Computed values

Calculations on Co4Zn3Sn (space group I4/mmm) with DFT-LDA yield a lowest optical phonon at the zone centre (negative if imaginary) of 125.5 cm⁻¹.
Calculations on MgZn3Hf4N8 (space group C2) with RS-DDH yield a computed smallest direct gap of 3.623 eV.
With optB86b-vdW, we obtain for Cu2In2SnSb (space group R3m) (remark: doubtful) a density of states within about 0.2 eV of the Fermi level of 0.347 states/eV per atom.
Calculations on C6Cl2N4S2 (space group P21/c) with r²SCAN+D3(BJ) (remark: doubtful) yield an electron effective mass of 1.88 electron masses.